First-principles data

Within RPBE on rescaled rev-vdW-DF2 geometries, a layer of atomic O on the Si-terminated hexagonal MoSi2(10-11) surface (9.8 O atoms/nm²) (remark: the same calculation in rev-vdW-DF2 missed its lab check on pure metals; the layer reconstructs the surface, and other reconstructions may be lower) is found to have an average binding energy per O with μ_O = E(H2O, g) − E(H2, g), negative if exothermic of -0.98 eV.